Calculated properties

Task: estimate the PBE+D3(BJ) result for a 2D slab of Ga₂SeS (R3m) (2L) (remark: doubtful).
Answer: E_vac − E_CBM 4.27 eV